When tetragonal (P42/nmc) HfO$_2$:Al,H with Al at a cation-site fraction of 3.12% and H at an anion-site fraction of 1.56% (stress-free, Hf$_{31}$AlO$_{63}$H SQS supercell, one configuration) is calculated with LDA (remark: not checked against measurements; the tetragonal cell is distorted, and is tetragonal only on average), the smallest pseudocubic lattice constant is 4.999 angstrom, the intermediate pseudocubic lattice parameter is 5.024 angstrom and the longest pseudocubic axis is 5.131 angstrom.

We ran PBEsol on La/Mo co-substituted Hf$_{0.5}$Zr$_{0.5}$O$_2$ (monoclinic, P21/c) with cation fractions of 12.5% and 6.25%, respectively (stress-free, Hf$_{13}$Zr$_{13}$La$_4$Mo$_2$O$_{64}$ SQS supercell, one configuration) (remark: not checked against measurements; the monoclinic phase is strongly distorted) and found that its smallest pseudocubic lattice constant is 5.166 angstrom, its intermediate pseudocubic lattice parameter is 5.200 angstrom and its longest pseudocubic axis is 5.443 angstrom.

We ran r2SCAN+rVV10 on aluminum and molybdenum co-doped o-HfO$_2$ (Pbcn), dopant contents 12.5% Al and 6.25% Mo of cation sites (stress-free, Hf$_{26}$Al$_4$Mo$_2$O$_{64}$ SQS supercell, one configuration) (remark: not checked against measurements) and found that its smallest pseudocubic lattice constant is 4.838 angstrom, its intermediate pseudocubic lattice parameter is 5.124 angstrom and its longest pseudocubic axis is 5.651 angstrom.

When antipolar orthorhombic (Pbca) ZrO2 with Ba on 6.25% of the cation sites and Ta on 12.5% of the cation sites (stress-free, one quasi-random Zr26Ta4Ba2O64 cell) is calculated with LDA (remark: not checked against measurements), the smallest pseudocubic lattice constant is 5.016 angstrom, the intermediate pseudocubic lattice parameter is 5.057 angstrom and the longest pseudocubic axis is 5.237 angstrom.

We ran PBEsol on polar orthorhombic (Pca21) ZrO2 with Ga on 6.25% of the cation sites and compensating vacancies on 1.56% of the O sites (clamped to the polar phase's (001) plane at -1% biaxial strain, in its own lowest orientation, one quasi-random Zr30Ga2O63 cell) (remark: not checked against measurements) and found that its smallest pseudocubic lattice constant is 4.991 angstrom, its intermediate pseudocubic lattice parameter is 5.100 angstrom and its longest pseudocubic axis is 5.195 angstrom.

We ran LDA on antipolar Pbca-HfO$_2$ with 3.12% of the host cations replaced by calcium and 6.25% by niobium (stress-free, Hf$_{29}$Nb$_2$CaO$_{64}$ SQS supercell, one configuration) (remark: not checked against measurements) and found that its smallest pseudocubic lattice constant is 4.947 angstrom, its intermediate pseudocubic lattice parameter is 5.003 angstrom and its longest pseudocubic axis is 5.177 angstrom.

When polar orthorhombic (Pca21) HfO2 with Sn on 6.25% of the cation sites (clamped to the polar phase's (111) plane at +2% biaxial strain, in its own lowest orientation, one quasi-random Hf30Sn2O64 cell) is calculated with r2SCAN+rVV10 (remark: not checked against measurements), the smallest pseudocubic lattice constant is 5.053 angstrom, the intermediate pseudocubic lattice parameter is 5.076 angstrom and the longest pseudocubic axis is 5.296 angstrom.

When monoclinic (P21/c) Hf0.75Zr0.25O2 with Ca on 3.12% of the cation sites and compensating vacancies on 1.56% of the O sites (stress-free, one quasi-random Hf23Zr8CaO63 cell) is calculated with LDA (remark: not checked against measurements), the smallest pseudocubic lattice constant is 5.070 angstrom, the intermediate pseudocubic lattice parameter is 5.154 angstrom and the longest pseudocubic axis is 5.234 angstrom.

When orthorhombic antipolar Hf$_{0.25}$Zr$_{0.75}$O$_2$ (space group No. 61, Pbca) containing lanthanum on 12.5% of its cation sites and charge-balancing oxygen vacancies on 3.12% of its O sites (stress-free, Zr$_{21}$Hf$_7$La$_4$O$_{62}$ SQS supercell, one configuration) is calculated with LDA (remark: not checked against measurements), the smallest pseudocubic lattice constant is 5.043 angstrom, the intermediate pseudocubic lattice parameter is 5.115 angstrom and the longest pseudocubic axis is 5.242 angstrom.

We ran PBEsol on orthorhombic antipolar Hf$_{0.75}$Zr$_{0.25}$O$_2$ (space group No. 61, Pbca) containing gallium on 6.25% of its cation sites and charge-balancing oxygen vacancies on 1.56% of its O sites (stress-free, Hf$_{23}$Zr$_7$Ga$_2$O$_{63}$ SQS supercell, one configuration) (remark: not checked against measurements) and found that its smallest pseudocubic lattice constant is 4.990 angstrom, its intermediate pseudocubic lattice parameter is 5.052 angstrom and its longest pseudocubic axis is 5.206 angstrom.

When orthorhombic antipolar Hf$_{0.5}$Zr$_{0.5}$O$_2$ (space group No. 61, Pbca) containing yttrium on 12.5% of its cation sites and charge-balancing oxygen vacancies on 3.12% of its O sites (epitaxially strained to the (111) plane of the polar phase at 0% biaxial strain, in its own lowest-energy orientation, single Hf$_{14}$Zr$_{14}$Y$_4$O$_{62}$ SQS) is calculated with PBEsol (remark: not checked against measurements), the smallest pseudocubic lattice constant is 5.058 angstrom, the intermediate pseudocubic lattice parameter is 5.124 angstrom and the longest pseudocubic axis is 5.228 angstrom.

We ran r2SCAN+rVV10 on Y/H co-doped ZrO$_2$ (antipolar o-phase, Pbca, 6.25% Y on cation sites, 3.12% H on anion sites) (stress-free, Zr$_{30}$Y$_2$O$_{62}$H$_2$ SQS supercell, one configuration) (remark: not checked against measurements) and found that its smallest pseudocubic lattice constant is 5.045 angstrom, its intermediate pseudocubic lattice parameter is 5.104 angstrom and its longest pseudocubic axis is 5.268 angstrom.